Computed values

1. gas-phase dissociative ionization e⁻ + Ge(OH)(hfac) → Ge(hfac) + OH⁺ + 2 e⁻, hfac: hexafluoroacetylacetonato: r2SCAN-D4//ωB97X-D3(BJ) (remark: not checked against measurements) reaction threshold energy from thermochemistry at 0 K 16.71 eV
2. Al1 Ni2 V1 [No. 225], r2SCAN-optimized geometry: DFT-r2SCAN (remark: the lattice has imaginary phonons at 295 K in one or more functionals) G/A (ballistic) across (001) 0.642 ×10¹⁵ S/m², G/A (ballistic) across (110) 0.672 ×10¹⁵ S/m², G/A (ballistic) across (111) 0.699 ×10¹⁵ S/m²
3. gas-phase reaction WF5 + SiH4 → WHF4 + SiH3F: transition-state theory on CCSD(T)//PBE0-D3(BJ) (remark: not checked against measurements) lg(k′/s⁻¹) at 200 °C and 100 Pa coreactant partial pressure, pseudo-first-order -2.0, lg(k′/s⁻¹) at 300 °C and 100 Pa coreactant partial pressure, pseudo-first-order -1.2, lg(k′/s⁻¹) at 400 °C and 100 Pa coreactant partial pressure, pseudo-first-order -0.7
4. cyclo[CH(SiH2)CHCHCHCH](ad) → Cp(ad) + SiH2(ad) on Ni2Si(100) (δ phase, Ni-terminated, b < a < c): r2SCAN+rVV10//rev-vdW-DF2 (remark: the same calculation in rev-vdW-DF2 missed its lab check; no saddle, as the path falls straight to the products) maximum energy along the proposed reaction path, relative to the adsorbed reactant 0.67 eV
5. Cl_i in a-In-Ga-O (In:Ga = 1:2), charge -1, as a chloride ion, with Cl bonded to Ga at 2.27 Å, Ga at 2.61 Å: DFT-r2SCAN (remark: a learned potential made the glass) wavenumber of the highest harmonic normal mode of the defect in a frozen host 305 cm^-1, Bader charge q_Bader of that Cl -0.66 e
6. the gas-phase dissociative electron attachment e⁻ + SnOBr2 → SnBr2⁻ + O: CCSD(T)//ωB97X-D3(BJ) (remark: not checked against measurements) reaction threshold energy from thermochemistry at 0 K 0.77 eV
7. CH3C(O)CHC(CH2)O_ad → CH3C(O)CHCCH2_ad + O_ad on IrSi (011) (Si-terminated, axes b < a < c): rev-vdW-DF2 (remark: this method missed its lab check) E_a from the adsorbed reactant 1.42 eV
8. calcium difluoride [No. 225], mode I cleavage on (211), CaF2-type, interlayer spacing of 1.11 Å at the cleavage plane, mixed Ca–F termination on both faces: DFT-r2SCAN (remark: not checked against measurements) unrelaxed work of separation (both surfaces combined) 2.82 J m⁻², peak tensile stress in unrelaxed cleavage 14.6 GPa, opening displacement at peak traction 0.6 Å, ideal work of separation per severed bond (no relaxation) 0.40 eV
9. Ru [P63/mmc], randomly placed P atoms on Ru sites, 12.0 per 100 lattice sites, atoms at rest, averaged over directions: PBEsol + Kubo-Greenwood (remark: not checked against measurements) residual (zero-temperature) resistivity 81.8 uOhm cm, ratio of residual resistivity ρ_0 to defect content 6.8 μΩ cm per % of sites
10. the gas-phase ligand exchange SiH2Cl2 + AlCl3 → SiHCl3 + AlHCl2: transition-state theory with Eckart tunneling on CCSD(T)//ωB97X-D3(BJ) (remark: not checked against measurements) log₁₀[k_∞(100 °C)/(cm³ molec⁻¹ s⁻¹)] -25.4, log₁₀[k_∞(200 °C)/(cm³ molec⁻¹ s⁻¹)] -23.2, log₁₀[k_∞(300 °C)/(cm³ molec⁻¹ s⁻¹)] -21.7, log₁₀[k_∞(400 °C)/(cm³ molec⁻¹ s⁻¹)] -20.7
11. gas-phase dissociation AlH(NHMe)⁺ → Al(NHMe) + H⁺: ωB97M-V//ωB97X-D3(BJ) (remark: not checked against measurements) 0 K dissociation energy 8.48 eV
12. bare NiAl(110), surface Ni atom (bonded to 6 Al and 4 Ni, and to Ta of the adsorbate; 0.1 Å below the adsorbate-free surface's top heavy atom) beside intact adsorbed TaCl5, coverage 1.08 per nm²: PBEsol ΔSCF on r2SCAN+rVV10 geometries (remark: its lab check passed, but had no case like this) Ni 2p3/2 BE (vs. E_F, one-point calibration to experiment) 853.33 eV, ΔBE(Ni 2p3/2) vs. the substrate peak 0.46 eV
13. α-cristobalite SiO2(101) with 4.9 single Si-OH groups per nm², reaction O-H* + CoCp2 → O-Co(C5H5)* + CpH (first ligand exchange), 1.63 nm² slab cell: HSE06-D3(BJ)//r2SCAN+rVV10 with a ωB97M-V cluster correction (remark: not checked against measurements) energy of adsorption before reaction, with negative values for bound states -0.76 eV, reaction energy from separated reactants to adsorbed products, before desorption -0.26 eV
14. unsupported 8-cation-layer (011) slab cleaved from ferroelectric o-Hf0.5Zr0.5O2 (Pca21), polar axis c, Hf and Zr in alternate planes, with 1 × (O²⁻ added on the positive face and O²⁻ taken off on the negative face) per 37 Å² cell: one-shot HSE06 on r2SCAN+rVV10 orbitals and geometries (remark: not checked against measurements; includes the effect of the field from its faces' net charge; it may have no barrier to the lower form; rough, as the bare film leaves this phase; only metastable) reaction energy ΔE_r for placing charges on the bare slab's two surfaces (per pair, exothermic if negative) 2.019 eV
15. gaseous HfCl4(OMe2)⁻, doublet, anion of: tetrachloro(dimethyl ether)hafnium: ωB97X-D3(BJ) Hf partial atomic charge (Hirshfeld) 0.33 e, algebraically smallest Hirshfeld charge of an individual chlorine atom -0.35 e, highest Hirshfeld charge on any Cl atom -0.34 e, Hirshfeld charge on the dimethyl ether ligand 0.04 e, Hirshfeld spin on Hf 0.78, minimum Hirshfeld atomic spin population ρ_s(Cl) 0.03
16. the reactant complex of the gas-phase reaction HN(CH3)2 + Si(NH2)(OSiH3)3 → NH3 + Si(OSiH3)3(N(CH3)2), singlet; second reactant: a molecular model of an amino group on oxide; surface modeled: silicon oxynitride: ωB97M-V//ωB97X-D3(BJ) (remark: not checked against measurements) enthalpy minus the summed enthalpies of the isolated reactants, all at 298 K -27.2 kJ/mol
17. elemental silicon [No. 227], boron on the silicon site at the undissociated screw dislocation, Burgers vector 1/2⟨110⟩, line along ⟨110⟩, core structure: glide set, reconstructed with a double period, one defect per 15.4 Å of line: DFT-r2SCAN (remark: this method missed its lab check) binding energy to the dislocation (positive = attractive) at a Fermi level 0.21 eV above the VBM 0.07 eV, binding energy to the dislocation (positive = attractive) at a Fermi level 0.57 eV above the VBM 0.07 eV
18. MFM capacitor at V = 0 (film: Pca21 Hf0.5Zr0.5O2 (001), both electrodes: Mo (110)), single-domain ordered-alloy slab with 10 cation planes, bcc molybdenum strained to fit it, atomically abrupt interfaces, polarization measured from the cubic fluorite structure: PBEsol with a finer k-mesh on r2SCAN+rVV10 geometries (remark: the same calculation in HSE06 missed its lab check) conduction-band offset from the electrode Fermi level (P away from the interface) 1.41 eV, Φ_n (P pointing toward the interface) 1.23 eV, Φ_p (P pointing away from the interface) 2.62 eV, Φ_p (P pointing toward the interface) 2.80 eV
19. Br-substituted RuAl(110) (one Al replaced in the terminating Al/Ru plane), optimized geometry has Br off its nominal site: r2SCAN+rVV10 on rescaled rev-vdW-DF2 geometries (remark: the same calculation in rev-vdW-DF2 missed its lab check on pure metals; the slab may have a lower magnetic state) E_f(Br_Al) vs. HBr(g) − 0.5 H2(g) and solid Al 1.07 eV, segregation energy relative to the equivalent site 4.2 Å below the surface (negative if this site is favored) -3.65 eV
20. amorphous MoO3 with 4.1 OH per nm² (a model of molybdenum's native oxide), reaction O-H* + HfCpCl3 → O-Hf(C5H5)Cl2* + HCl (HfCpCl3 = trichloro(cyclopentadienyl)hafnium), 1.46 nm² cell: optB88-vdW//r2SCAN+rVV10 (remark: r2SCAN+rVV10 missed its lab check on barriers; one patch of a glass that a learned potential made) E_TS − E_IS, with the adsorbed state as initial state (IS) 0.59 eV, apparent barrier (transition state vs. separated reactants) -0.61 eV
21. hydroxylated α-Al2O3(0001) surface (15.3 bridging OH nm⁻²), reaction (O)2AlCl* + H2O → (O)2Al(OH)* + HCl (co-reactant's ligand exchange; following O-H* + AlCl3 → O-AlCl2* + HCl and then O-H* + O-AlCl2* → (O)2AlCl* + HCl; the grafted Al is bonded to two O and one OH of the surface), 1.37 nm² slab cell: transition-state theory on HSE06-D3(BJ)//r2SCAN+rVV10 (remark: r2SCAN+rVV10 missed its lab check on barriers; the products lie above the transition state; the saddle may be that of another motion) log10 of the rate coefficient in s⁻¹ for crossing the barrier out of the adsorbed state at 300 °C 7.7, log10 of the rate coefficient in s⁻¹ for crossing the barrier out of the adsorbed state at 400 °C 8.4
22. bilayer of a-HfO2 on top of a-Al2O3, O atom (bonded to 1 Al at 1.82 Å and 2 Hf at 2.07 to 2.17 Å; 1.6 Å from the defect's centre; 1.3 Å into the amorphous HfO2 from the interface) at an O vacancy (charge +1; spin moment 1 μB; 1.7 Å into the amorphous HfO2 from the interface) in a stack: PBEsol ΔSCF on HSE06 geometries (remark: atoms' shifts narrowly missed their lab check; one small model of the interface; includes a wider rearrangement of the stack; the carrier is trapped on other atoms nearby) initial-state contribution to the O 1s core-level shift relative to the mean line position inside defect-free amorphous HfO2 0.15 eV, core-hole relaxation contribution to the O 1s chemical shift vs. the defect-free a-HfO2 interior average 0.21 eV
23. gas-phase ion-pair formation e⁻ + CoCl2(NMe3) → CoCl2⁻ + NMe3⁺ + e⁻: PBE0-D3(BJ)//ωB97X-D3(BJ) (remark: not checked against measurements) reaction threshold energy from thermochemistry at 0 K 6.44 eV
24. amorphous HfSiO4, reaction Si-O + H2 → Si-H + H-O of one molecule with one Si-O bond, at one 1.6 Å bond picked for a low product, with the attacked Si bonded to 4 O, and the leaving O to 2 Si at an angle of 130° to the bond, before the molecule comes: r2SCAN+rVV10 (remark: a learned potential made the glass) q_Bader(attacked Si) 3.25 e, leaving O Bader charge -1.63 e
25. amorphous In-Ga mixed oxide with a molar In-to-Ga ratio of 3:1, O atom (bonded to 4 In; 3.23 Å from the defect) at an O vacancy (charge 0; the missing O was bonded to 2 In and 1 Ga; nearest metals Ga at 1.6 Å, In at 2.0 Å, In at 2.6 Å, In at 2.9 Å and In at 3.7 Å): DFT-r2SCAN (remark: such values missed their lab check; a learned potential made the glass) C_Q(¹⁷O) 3.52 MHz, EFG tensor asymmetry 0.68
26. gaseous Ta(SH)5, name: pentakis(sulfanyl)tantalum: ωB97X-D3(BJ) shortest central atom–ligand distance d(Ta–S) 2.350 Å, longest Ta(center)–S(ligand) distance 2.391 Å, smallest S–Ta–S bond angle 85 deg, widest angle at tantalum between two Ta–S bonds 160 deg
27. amorphous InGaZnO4 generated with a cooling rate of 3 K/ps, Zn atom (bonded to 4 O; 2.54 Å from the defect) at interstitial H (charge -1; as a hydroxyl; nearest metals Ga at 2.4 Å, Ga at 2.5 Å, Zn at 2.5 Å, Ga at 2.6 Å and In at 2.7 Å): DFT-r2SCAN (remark: not checked against measurements; a learned potential made the glass; metals trap two of the electrons, and in HSE06 such forms are almost never as stable as charge +1; includes a lasting rearrangement of the glass; without the cell's charged background, about 0.2 eV higher per unit of positive charge; with the core hole its sign may differ) initial-state Zn 1s core-level shift (CLS) from the mean Zn binding energy in the defect-free film 0.21 eV, change in the atom's initial-state Zn 1s binding energy on introducing the defect 0.28 eV
28. gas-phase reaction Al(iPr-amd)(CH3)2 → Al(iPr-amd)(CH3) + CH3, iPr-amd: N,N'-diisopropylacetamidinate: a collision-limit estimate on ωB97M-V//PBE0-D3(BJ) with Lindemann falloff (remark: not checked against measurements) log10 of the upper-bound first-order rate constant (s⁻¹) at 300 °C under 100 Pa of N2 -16.0
29. a free-standing (001) film of 5 cation layers cut from rutile (P42/mnm) TiO2, bare: HSE06 on r2SCAN+rVV10 geometries (remark: not checked against measurements; the k-mesh can miss a band edge) ionization energy averaged over both surfaces 6.79 eV, electron affinity averaged over both surfaces 3.36 eV, calculated band gap (counting any surface states) 3.44 eV
30. reaction of HF with Si(OH)3–GeH3 (model compound for SiGe) that cleaves the Si–Ge linkage in aqueous solution, microsolvated by 3 extra waters, 1 mol/L etchant, associative route: r2SCAN-D4/SMD//B3LYP-D4 (remark: this method missed its lab check) ΔG of the reactant complex vs. separated reactants (25 °C) 15.6 kJ/mol, G_rel of the 1st TS (Si–F formation with 2-fold H transfer, 25 °C, separated reactants as reference) 46.6 kJ/mol, free energy of intermediate 1 (adduct) at 25 °C with respect to the separated reactants 29.9 kJ/mol, G_rel(TS2) at 25 °C (Si–Ge bond rupture, isolated reactants = 0) 47.4 kJ/mol, G_rel of intermediate 2 after bond scission and attachment of a new group to the center (25 °C, reference: separated reactants) 22.2 kJ/mol, relative Gibbs energy of the post-reaction complex (25 °C, separated reactants as zero) -92.2 kJ/mol
31. Re substituting for Mo at the Σ3 (111)[1-10] symmetric tilt grain boundary in bcc Mo, one Re atom per 0.17 nm² of GB area, tension normal to the GB at 0 K, lateral lattice parameters fixed, 30-site bicrystal, minimum width 4.5 Å, GB spacing 14 Å, strain relative to the length of the clean bicrystal: DFT-r2SCAN distance between the Mo-Mo neighbours that the load stretches most (at the highest stress) 3.69 Å, radius of the largest void, to the nearest nucleus (at the highest stress) 2.5 Å, largest lateral slip between neighbouring atoms (at the highest stress) 0.0 Å
32. 4H-SiC(11-20) with H on all other sites, reaction NH2* → NH2(g) (desorption of a radical) at a surface Si atom, adjacent C-H group, surface supercell of 1.07 nm²: rev-vdW-DF2//r2SCAN+rVV10 (remark: not checked against measurements) E_des 4.52 eV